First-principles data

We ran r2SCAN+rVV10 on CsLiZnS2 (0 0 1) in I-4m2 and found that its surface energy is 0.43 J/m².
We ran r2SCAN+rVV10 on CsCdIn3 (1 0 3) in I4mm and found that its surface energy is 0.54 J/m².
When the (100) surface of Cd4TeS3 in P-43m is calculated with r2SCAN+rVV10, the surface energy is 0.59 J/m².
When CaAu2 (0 3 1) in Imma is calculated with r2SCAN+rVV10, the surface energy is 1.07 J/m².
When ZnIn2SnP4 (1 1 0) in I-42m is calculated with r2SCAN+rVV10, the surface energy is 0.90 J/m².
We ran r2SCAN meta-GGA on CdZn2Te3 (0 1 0) in Cc and found that its surface energy is 0.29 J/m².
When the (001) surface of AgCuHgGeS4 in I-4 is calculated with r2SCAN meta-GGA, the surface energy is 0.33 J/m².
When Na2HgF6 (0 0 1) in Pnnm is calculated with r2SCAN meta-GGA, the surface energy is 0.34 J/m².